{"formula": "orthorhombic AgRuRh2Co2", "sg": "Pmm2, #25", "case": "1/1 superlattice", "xc": "PET-OMat-S (machine-learned potential)", "bulk modulus [GPa]": 139}
{"formula": "tetragonal ordered K0.5Na0.5NbO3", "sg": "P4mm, #99", "case": "2/2 superlattice", "xc": "PBEsol", "volume per atom [Å3/atom]": 12.6}
{"formula": "LaFeAl3", "sg": "Pm-3m", "xc": "AM05", "N(E) within ~0.4 eV of EF [states/eV per atom]": 0.377}
{"formula": "Ni3Pt", "sg": "I4/mmm", "xc": "PBEsol", "ΔHf [eV/atom]": -0.07}